| Crystal | Functional | Remark | ΔE for moving the solute from its most stable bulk Cu site to the segregation site (negative = downhill) [eV] |
|---|---|---|---|
| Pt diffusion along the Σ5(310)[001] STGB in fcc Cu | RPBE | the same calculation in r2SCAN missed its lab check | -0.20 |